When atomic carbon (one atom) on free-standing pristine ML 1H-MoS2 is calculated with r2SCAN+rVV10 (remark: r2SCAN+rVV10 missed the one such barrier measured; bonds of the sheet break open), the relative energy ΔE at the permeation TS (vs. free atom) is -1.62 eV.
When the gas-phase dissociative ionization e⁻ + PGMEA → CH3OCH2CHCH3 + OAc⁺ (rearranged) + 2 e⁻ (parent molecule: 1-methoxy-2-propyl acetate) is calculated with CCSD(T)//ωB97X-D3(BJ), the 0 K thermochemical limit for the reaction is 11.55 eV.
When the point defect Gd_{Sb} in antimonselite (antimony triselenide) (4c Wyckoff site, 6 Se neighbors, mean distance 2.95 Å) is calculated with r2SCAN+rVV10 with HSE06 band edges (remark: the carriers may be the host's own; a charge may not be stable; 4f levels left out), the (0/+2) charge transition level above the VBM is 0.28 eV, the (0/+2) charge transition level below the CBM is 1.14 eV, the (−2/0) charge transition level above the VBM is 1.30 eV and the (−2/0) charge transition level below the CBM is 0.11 eV.
When Nb-for-Ru substitution in amorphous Ru72B28 (avg. over sites) is calculated with r2SCAN meta-GGA (remark: not checked against measurements; a learned potential made the glass; only 2 sites gave a value; sites were chosen for an easy hop of the host's atom), the migration energy for exchange with a neighbouring Ru vacancy is 0.66 eV.
When Sr on Hf's site next to a vacancy of O in HfO2 in Pca21 (charge +1, spin 1/2, on the O site with 3 Hf at a mean 2.10 Å, about C1 symmetry, nucleus: Hf with 8 O at 2.05 to 2.81 Å, 2.81 Å from the atom with the most spin) is calculated with PBEsol on HSE06 geometries (remark: this charge is never the stable one; the electron may be partly the host's own), the spin-up minus spin-down electron count in the atom's Voronoi cell is -0.006 electrons.
When randomly distributed substitutional Zn on Al sites in NiAl (nickel monoaluminide) in #221 (6.1 defects per 100 lattice sites, i.e. 12% of the Al sublattice) is calculated with DFT (PBEsol), the calculated density is 6.42 g/cm^3 and the relative volume difference from the pristine crystal with the same number of sites (uncertain by 0.5 percentage points or more) is 0.1 %.
We ran ωB97M-V/SMD//B3LYP-D4 on rupture of the Ga-N linkage in the Ga(OH)F(H2O)-NHGa(OH)2(H2O) cluster (a model of GaN) by H2O2 with its O-O bond intact, in water (3 extra explicit H2O, [etchant] = 1 M, incoming ligand coordinates to the metal first) (remark: this method missed its lab check; includes the metal's uptake of water; the metal may hold too few waters; forms with a further bridge, which can be much lower, were left out) and found that its relative Gibbs energy of the pre-reactive complex (25 °C, separated reactants as zero) is -4.6 kJ mol⁻¹, its Gibbs energy of activation for TS1 measured from the separated reactants (Ga-O formation and H transfer, 25 °C) is 37.4 kJ mol⁻¹, its ΔG(separated reactants → intermediate) at 25 °C, with the bond still intact and a new ligand other than water on the metal is 5.1 kJ mol⁻¹, its Gibbs free energy of TS2 (Ga–N bond cleavage) relative to the separated reactants at 25 °C is 62.7 kJ mol⁻¹ and its ΔGPC relative to isolated reactants (T = 25 °C) is -7.0 kJ mol⁻¹.
We ran HISS on interstitial O near the interface of Al2O3 on cation-terminated In0.5Ga0.5As(001) (9.0 Å into the In0.5Ga0.5As from interface 2, the lower cation-terminated (001) face of In0.5Ga0.5As against Al2O3, bonded to 1 As + 1 Ga at charge 0, bonded to 2 Ga + 2 In at charge -2) (remark: one site in one model; one charge is only metastable; its depth differs with its charge; the same calculation in HSE06 missed its lab check) and found that its (0/-2) charge transition level above the VBM of In0.5Ga0.5As is 1.35 eV.
We ran RPBE//r2SCAN+rVV10 on the ligand transfer O* + TaF5 → O-TaF4* + F*, which hands F to a top In atom (originally bonded to 5 O) on bare bixbyite-type In2O3(111) (1.78 nm² surface cell) (remark: not checked against measurements; a higher saddle may lie on the way; the barrier may be largely the molecule's release from another site; the ligand ends on another atom) and found that its activation energy from the adsorbed state is 0.63 eV, its apparent activation barrier relative to the separated reactants is -0.51 eV, its Ea,rev is -0.16 eV and its overall activation barrier (maximum energy increase from any state to a subsequent one) is 0.78 eV.
We ran HSE06 hybrid DFT on an O dangling bond (backed by one Si) with added F near the interface of SiO2 on Si(001) (model 2) (depth in a-SiO2 = 3.8 Å, relative to interface 2) (remark: one site in one model; the passivant doesn't stay bonded at the defect; the defect moves or rebonds away from this site; its depth differs with its charge) and found that its M_tot (spin) for charge state -2 is 0.00 μ_B, its distance from the F atom to its nearest bonded neighbor, Si, in the -2 charge state is 1.678 angstrom and its IAO partial charge on F (charge state -2) is -0.60 e.
We ran HSE06 hybrid DFT on Zn on B's site in BN in F-43m (charge 0, spin 1/2, about C3v symmetry, nucleus: N with 4 B at 1.55 to 1.57 Å, 5.36 Å from the atom with the most spin, mean of 3 alike) and found that its nitrogen-14 hyperfine interaction tensor eigenvalue closest to zero is 0.46 MHz, its principal component of A(¹⁴N) with the second-largest magnitude is 0.49 MHz, its ¹⁴N HFC tensor principal value of greatest magnitude is 2.91 MHz and its core-polarization correction to the ¹⁴N Fermi-contact hyperfine coupling is -0.76 MHz.
When a Zn atom (bonded to 4 O at 1.85 to 2.06 Å) in amorphous In-Ga-Zn oxide (In:Ga:Zn = 2:1:3) (defect-free, quenched sample 6) is calculated with HSE06 on r2SCAN geometries (remark: such values missed their lab check; a learned potential made the glass), the nuclear quadrupole coupling constant C_Q of ⁶⁷Zn is -30.1 MHz.